Simulation summary

Compound	Symmetry	Method	Remark	Result
Ca3LaPd2Zn4	C2, monoclinic	PET-OMAD-S (machine-learned potential)	-	Hill-averaged shear modulus GH 22.51 GPa; Young's modulus (Voigt–Reuss–Hill average) 59.55 GPa; highest phonon frequency at q = 0 for the cell used in the calculation 230.7 cm⁻¹; excess enthalpy over a mechanical mixture of Immm Ca2PdZn2 and Immm La2PdZn2 19.51 meV/atom; Poisson's ratio (Hill) 0.323; polycrystalline longitudinal sound velocity 3.896 km/s
Ba2GaNbO6	Fm-3m, cubic	PET-MAD-S 1.6 (machine-learned potential)	-	Hill-averaged shear modulus GH 95.90 GPa; Young's modulus (Voigt–Reuss–Hill average) 239.8 GPa; elastic constant C11 255.8 GPa; elastic constant C12 112.5 GPa; elastic constant C44 116.6 GPa; Poisson's ratio (Hill) 0.251
CaHg4S3Te2	R3m	PET-MAD-S 1.6 (machine-learned potential)	-	Hill-averaged shear modulus GH 7.46 GPa; Young's modulus (Voigt–Reuss–Hill average) 21.09 GPa; elastic constant C11 57.30 GPa; elastic constant C12 32.33 GPa; elastic constant C13 27.48 GPa; elastic constant C33 77.05 GPa
SnGeTe	P4/nmm	MACE-MPA-0 (machine-learned potential)	-	Hill-averaged shear modulus GH 10.20 GPa; Young's modulus (Voigt–Reuss–Hill average) 26.91 GPa; elastic constant C11 56.16 GPa; elastic constant C12 31.40 GPa; elastic constant C13 13.52 GPa; elastic constant C33 24.05 GPa
Ga2SnPbSe2	R3m, rhombohedral	r²SCAN+rVV10	doubtful: the cells may differ in a second way, such as a distortion that only some of them made, so their differences needn't come from the stated change	Hill-averaged shear modulus GH 17.49 GPa; Young's modulus (Voigt–Reuss–Hill average) 45.16 GPa
MgPb2SnTe3S	Pm, monoclinic	PBEsol	-	Hill-averaged shear modulus GH 20.27 GPa; Young's modulus (Voigt–Reuss–Hill average) 51.68 GPa; highest phonon frequency at q = 0 for the cell used in the calculation 237.6 cm⁻¹; Poisson's ratio (Hill) 0.275; polycrystalline longitudinal sound velocity 3.096 km/s; speed of sound (shear waves, polycrystal) 1.726 km/s
LiTlMoF6	P312, trigonal	PET-OMat-S (machine-learned potential)	-	Hill-averaged shear modulus GH 7.84 GPa; Young's modulus (Voigt–Reuss–Hill average) 21.35 GPa; elastic constant C11 36.43 GPa; elastic constant C12 25.11 GPa; elastic constant C13 16.72 GPa; elastic constant C33 40.87 GPa
CaPdGa2Ge	I4mm	MACE-MPA-0 (machine-learned potential)	-	Hill-averaged shear modulus GH 20.38 GPa; Young's modulus (Voigt–Reuss–Hill average) 54.72 GPa; elastic constant C11 70.33 GPa; elastic constant C12 37.66 GPa; elastic constant C13 56.36 GPa; elastic constant C33 113.9 GPa